Calculated properties

r2SCAN+rVV10 predicts that TaTlP2 (I4/mcm) has a volume of 25.1 Å³ per atom.